| Compound | Case | Functional | Remark | Normal stress (at 12% strain) [GPa] | Normal stress (at 15% strain) [GPa] | Normal stress (at 18% strain) [GPa] |
|---|---|---|---|---|---|---|
| Tl substituting for Au at the Σ9 (221)[1-10] symmetric tilt grain boundary in fcc Au | areal density of 1 Tl per 0.51 nm² of interface, extension normal to the interface at 0 K, in-plane cell vectors frozen, 76-site bicrystal, minimum width 5.8 Å, interfaces 13 Å apart, strain relative to the Tl-free bicrystal length, tensile stress positive | DFT-PBEsol | not fully relaxed | 7.6 | 6.9 | 6.8 |